sandwich of non-crystalline Al<sub>2</sub>O<sub>3</sub> between molybdenum (110) slabs enriched in oxygen by 6.2 atoms per nm², O atom (bonded to 3 Al at 1.76 to 2.03 Å; 2.7 Å from the defect's centre; 5.3 Å into the amorphous Al2O3 from the electrode's outer plane) at interstitial O (3.5 Å into the amorphous Al2O3 from the electrode's outer plane) in a stack / r2SCAN ΔSCF (remark: atoms' shifts narrowly missed their lab check; one small model of the interface; the stack has a lower, rebuilt form; includes a wider rearrangement of the stack) / defect-induced shift in the O 1s binding energy of the same atom -0.69 eV
(0001) surface of ruthenium with every fcc hollow occupied by one hydrogen atom, surface Ru atom (bonded to 3 H and 9 Ru, and to N of the adsorbate; 0.1 Å above the adsorbate-free surface's top heavy atom) beside intact adsorbed N2H4, adsorption density 0.99 nm⁻² / r2SCAN ΔSCF on r2SCAN+rVV10 geometries / E<sub>B</sub>(Ru 3d5/2) (E<sub>F</sub> = 0, calibrated to one experimental line) 279.98 eV / Ru 3d5/2 binding energy shift relative to the substrate peak -0.02 eV / initial-state part of BE(Ru 3d5/2) − BE(substrate Ru 3d5/2) 0.05 eV / relaxation contribution to the Ru 3d5/2 chemical shift with respect to the substrate peak -0.07 eV
initially unpassivated palladium (111) surface with hydrogen adsorbed to an areal density of 1.3 atoms/nm², 0.79 nm² supercell / r2SCAN+rVV10 (remark: its electronic state is in doubt; r2SCAN+rVV10's magnetism here may be an artefact; this method missed its lab check on level shifts) / electronic work function 5.29 eV / Φ(modified) − Φ(unmodified) 0.04 eV
otherwise clean Si(001)-2×1 with one As atom at the other end of the first atom's dimer, reaction Cl* + H* → HCl(g) (recombinative desorption) at neighbouring atoms of two dimers in one row (Si-Cl and Si-H), 2.36 nm² supercell / RPBE//r2SCAN+rVV10 (remark: not checked against measurements) / reaction energy ΔE<sub>r</sub> to the isolated products 2.42 eV / reaction energy with products still adsorbed 2.75 eV / ΔE<sub>des</sub> of the gaseous product -0.33 eV
quartz (SiO<sub>2</sub>) (P3<sub>2</sub>21), Re-for-Si substitution, ground-state configuration in each charge state / DD-r2SCAN (remark: not checked against measurements) / relaxation volume in charge state 0 13.0 Å3
amorphous indium gallium zinc oxide (In:Ga:Zn = 3:1:2 in atomic ratio) with interstitial oxygen, where the defect of charge 0 is a peroxide species, first O coordinated to Ga at 1.89 Å and In at 2.25 Å, second to In at 2.29 and 2.31 Å / r2SCAN meta-GGA (remark: a learned potential made the glass; not checked against measurements, and a related check on crystals missed; a single hole may be bound too weakly; one site in one model; a lower form of another sort isn't counted; the holes would rather be in the valence band) / (-/2-) charge transition level below the CBM 1.32 eV / (-/2-) charge transition level above the VBM -0.25 eV
oxygen vacancy (V_O) close to the interface between amorphous Al<sub>2</sub>O<sub>3</sub> and amorphous InGaZn<sub>4</sub>O<sub>7</sub>, interface 2, depth 3.0 Å into a-Al<sub>2</sub>O<sub>3</sub>, first shell of 3 Al, Fermi energy at the a-InGaZn<sub>4</sub>O<sub>7</sub> VBM, molecular O<sub>2</sub> as reference / HISS (remark: one site in one model; includes a wider rearrangement of the stack; not converged with the cell's size; a lower structure may be missing; not checked against measurements) / E<sub>f</sub> (q = +2) -0.63 eV
gas-phase reaction PtCl → Pt + Cl / a collision-limit estimate on r2SCAN-D4//PBE0-D3(BJ) (remark: not checked against measurements; spin-orbit coupling is treated only roughly; a ground state's spin is unsure; the program warned about an electronic state) / log10(k∞,max/s⁻¹) at 200 °C -20.0 / log10(k∞,max/s⁻¹) at 300 °C -13.9 / log10(k∞,max/s⁻¹) at 400 °C -9.6
bixbyite In<sub>2</sub>O<sub>3</sub>, C-for-O substitution adjacent to a N-for-O substitution, charge +3, C1 symmetry, local vibrational mode: the 3rd highest of 7 / r2SCAN meta-GGA / fractional contribution to the kinetic energy of the mode from one oxygen atom located 1.35 Å from the defect carbon 0.39 / fractional contribution to the kinetic energy of the mode from one oxygen atom located 1.32 Å from the defect carbon 0.27 / fractional contribution of the defect's nitrogen atom to the kinetic energy of the mode 0.24 / fractional contribution of the defect's carbon atom to the kinetic energy of the mode 0.10 / displacement angle θ relative to ⟨111⟩ (defect N) 11 °
monoclinic ZrO<sub>2</sub>, Co-for-Zr substitution / HSE06 hybrid DFT / nearest-neighbor Co-O distance (charge state +3) 1.70 Å / displacement of Co from the lattice site in charge state +3 0.76 Å / nearest-neighbor Co-O distance (charge state +2) 1.80 Å / displacement of Co from the lattice site in charge state +2 0.46 Å / nearest-neighbor Co-O distance (charge state -1) 1.92 Å / displacement of Co from the lattice site in charge state -1 0.18 Å
gas-phase reaction Si(nPr)(NMe2)3 → SiH(NMe2)3 + propene / transition-state theory on ωB97M-V//PBE0-D3(BJ) (remark: not checked against measurements) / log10(k∞/s⁻¹) at 200 °C -25.1 / log10(k∞/s⁻¹) at 300 °C -18.5 / log10(k∞/s⁻¹) at 400 °C -13.8
one added water molecule (whole or as two hydroxyls) in amorphous In-Ga oxide (In:Ga = 1:1) / DD-PBE0 (remark: a learned potential made the glass; not checked against measurements, and a related check on crystals missed) / standard deviation over sites beside voids of the energy as two hydroxyls less that as the whole molecule 0.22 eV
MgO, P-for-O substitution, charge +2, spin 1/2, about C2 symmetry, nucleus: Mg with 5 O at 1.93 to 2.18 Å and 1 P at 2.41 Å, 2.41 Å from the atom with the most spin, mean of 2 alike / r2SCAN on HSE06 geometries (remark: this charge is never the stable one) / C<sub>Q</sub>(²⁵Mg) -4.62 MHz / Voronoi spin population of the atom 0.067 electrons
amorphous In-Ga-Zn-O (In:Ga:Zn = 2:1:1), O atom (bonded to 3 In and 1 Ga at 1.92 to 2.47 Å), defect-free, melt-quenched sample 7 / r2SCAN meta-GGA (remark: such values missed their lab check; a learned potential made the glass) / NQCC C_Q for ¹⁷O -2.52 MHz / quadrupolar asymmetry 0.83
gaseous Ir(OH), name: hydroxoiridium / binary-encounter-Bethe (BEB) theory on Hartree-Fock orbitals with an ωB97M-V threshold (remark: not checked against measurements; its ionization threshold is unsure; Hartree-Fock's electronic state may differ from DFT's) / ionization rate constant K<sub>iz</sub> for Maxwellian electrons at T<sub>e</sub> = 2 eV 3.5e-16 m³/s / ionization rate constant K<sub>iz</sub> for Maxwellian electrons at T<sub>e</sub> = 3 eV 2.4e-15 m³/s / ionization rate constant K<sub>iz</sub> for Maxwellian electrons at T<sub>e</sub> = 5 eV 1.4e-14 m³/s / ionization rate constant K<sub>iz</sub> for Maxwellian electrons at T<sub>e</sub> = 10 eV 6.3e-14 m³/s
electron-attachment-induced cleavage of vapor-phase IrH<sub>2</sub> into neutral IrH and the atomic hydrogen anion / CCSD(T)//ωB97X-D3(BJ) (remark: not checked against measurements) / thermodynamic threshold energy at 0 K 2.38 eV
PtCl(CO)<sub>2</sub>* → PtCl(CO)* + CO* step on the Si-terminated PtSi(011) surface, indexed with b < a < c / harmonic transition-state theory on rev-vdW-DF2 (remark: this method missed its lab check on barriers; the barrier may be too low, as DFT didn't follow the whole path) / log10 of the backward rate constant in site⁻¹ s⁻¹ at 300 °C and unit coverages 4.2
amorphous Si<sub>3</sub>N<sub>4</sub> bearing 4.3 NH<sub>2</sub> groups and 4.3 NH groups per square nanometer, surface Si atom (bonded to 3 N, and to O of the adsorbate; 1.4 Å below the adsorbate-free surface's top heavy atom) beside intact adsorbed RuO4, adsorption density 0.86 nm⁻² / r2SCAN on r2SCAN+rVV10 geometries (remark: one small patch, and a learned potential made the glass; the surface is metastable, as it has a lower form; a bond of the surface opens) / net Bader charge of the silicon atom in the ground state 3.10 e / Bader charge on Si in the core-hole state, including the charge of the hole 3.11 e
initially bare amorphous InGaZnO<sub>4</sub> surface at an adsorbed HCl coverage of 0.9 nm⁻², 1.16 nm² supercell / r2SCAN+rVV10 (remark: from a provisional projection; one patch of a glass that a learned potential made) / mean ICOHP in the starting surface of the zinc–oxygen back bonds that remain intact, surface Zn subsequently bonded to 1 added Cl -2.17 eV / post-modification mean ICOHP of surviving back bonds to O at surface Zn bonded to 1 added Cl -1.75 eV
the reaction HI* → H* + I* on Si-terminated tetragonal WSi2(112) / rev-vdW-DF2 / r(I···H) of the scissile bond in the transition structure 1.79 Å / magnitude of the imaginary vibrational wavenumber at the saddle point, slab kept rigid 109 cm-1 / net adsorbate charge at the transition state from Bader analysis -0.12 e / ZPE difference between transition state and initial state -0.05 eV
*CCHCHCHC + *O → *CCHCHCC + *OH on Mo(110) / RPBE//rev-vdW-DF2 (remark: not checked against measurements) / reaction energy for separately adsorbed reactants and products 0.81 eV
amorphous In-Ga-Zn-O (In:Ga:Zn = 1:1:2), O atom (neighbours Zn at 1.84 Å (which has 3 O), Zn at 1.95 Å (4 O), Zn at 2.16 Å (5 O), In at 2.21 Å (6 O)), pristine, quenched model 1, 1 eV broadening, energies calibrated against the measured ZnO peak / r2SCAN with a full core hole (remark: not checked against measurements; a learned potential made the glass) / O K-edge σ<sub>abs</sub> at peak 1 of 3 0.91 Mb / σ<sub>peak</sub> (O K-edge, 2nd of 3 peaks) 0.83 Mb / oxygen K-edge X-ray absorption cross section at peak 3 of 3 0.44 Mb
pristine Ir(111), N atom (bonded to H, and to 3 Ir of the surface) of intact adsorbed NH, adsorption density 0.98 nm⁻² / r2SCAN on r2SCAN+rVV10 geometries / net Bader charge of the nitrogen atom in the ground state -1.01 e / Bader charge on N in the core-hole state, including the charge of the hole -1.10 e / increase in the adsorbate's Bader electron population with the core hole (an overestimate of the charge transfer) 0.92
an isolated pair of neutral Co and Ba atoms, lowest electronic state found / scalar-relativistic r2SCAN / HOMO level at 1.3 Å separation -2.64 eV / HOMO level at 1.4 Å separation -2.63 eV / HOMO level at 1.5 Å separation -2.66 eV / HOMO level at 1.6 Å separation -2.72 eV / HOMO level at 1.8 Å separation -2.91 eV / HOMO level at 2 Å separation -3.09 eV
Ti(NH<sub>3</sub>)Cl* → Ti(NH<sub>3</sub>)* + Cl* on N/Ti-terminated TiN(100) / harmonic transition-state theory on optB88-vdW//rev-vdW-DF2 (remark: the same calculation in rev-vdW-DF2 missed its lab check on barriers) / log10 of the rate constant of the forward reaction in s⁻¹ at 200 °C 1.3 / log10 of the rate constant of the forward reaction in s⁻¹ at 300 °C 3.5 / log10 of the rate constant of the forward reaction in s⁻¹ at 400 °C 5.1
HfZrO4 (Pc), Cu on Hf's site, polar orthorhombic phase, Hf and Zr in alternate (001) planes, charge 0, spin 3/2, about C1 symmetry, nucleus: O with 1 Cu at 2.05 Å, 2 Zr at 2.13 to 2.33 Å and 1 Hf at 2.24 Å, 2.05 Å from the atom with the most spin / HSE06 hybrid DFT (remark: a lower, rearranged state exists) / N<sub>p</sub>↑ − N<sub>p</sub>↓ in the atom's PAW sphere 0.122 electrons
AlN, Be-for-Al substitution, ground-state configuration in each charge state / HSE06 hybrid DFT (remark: not checked against measurements) / hydrostatic strain-induced shift in formation energy for charge state q = -1 at ΔV/V = -1.5%, with E<sub>F</sub> at the valence band maximum -83 meV / hydrostatic strain-induced shift in formation energy for charge state q = -1 at ΔV/V = +1.5%, with E<sub>F</sub> at the valence band maximum 76 meV / formation energy at -2% (001) biaxial strain relative to the unstrained crystal, charge state -1, Fermi level at the valence band maximum 4 meV / formation energy at +2% (001) biaxial strain relative to the unstrained crystal, charge state -1, Fermi level at the valence band maximum -57 meV / ΔE^f (q = -1, E<sub>F</sub> = E<sub>v</sub>, σ ∥ [100], ε = -1%) 8 meV / ΔE^f (q = -1, E<sub>F</sub> = E<sub>v</sub>, σ ∥ [100], ε = +1%) -10 meV
Si, substitutional Cr atom, net magnetization 2 μB (q = 0), 3 μB (q = -1) / HSE06 hybrid DFT (remark: may be a broken-symmetry spin state; such values missed their lab check) / PL FWHM (0 K, hole capture, initial charge -1) 0.11 eV
surface obtained from bare a-HfO<sub>2</sub> by exchanging 2.5 O per nm² for 2 Br apiece, 1.20 nm² supercell / HSE06//r2SCAN+rVV10 (remark: a rebuilt layer, which a real surface needn't reach; one patch of a glass that a learned potential made) / highest occupied state of the slab's upper half relative to the vacuum level -7.42 eV / conduction band edge of the slab's upper half on the absolute (vacuum) scale -2.96 eV
the gas-phase dissociative ionization e⁻ + SiHMeCl → SiHMe⁺ + Cl + 2 e⁻ / CCSD(T)//ωB97X-D3(BJ) (remark: not checked against measurements) / thermodynamic threshold energy at 0 K 12.07 eV
Al<sub>5</sub>Mo (R-3c), Mo_Al-V_Al pair / PBEsol + transition-state theory with r2SCAN vibrations (remark: the same calculation in r2SCAN missed its lab check on diffusion in compounds) / log10 D<sub>d</sub> ∥ c (defect diffusivity in cm²/s, T = 300 °C) -20.8
the second transition state in the aqueous cleavage of the Si-C bond of SiF-CH2 at a corner of the cage Si4(CH2)6, whose other corners bear H (a cluster model of SiC) by water, 3 further explicit waters, in pure water, associative path; at this point: 2 H transfers / ωB97M-V/SMD//B3LYP-D4 / Wiberg bond order between the central Si and the leaving C 0.66 / intrinsic atomic orbital (IAO) charge on the Si center 1.58 e / charge of the departing C atom in the intrinsic atomic orbital basis -1.11 e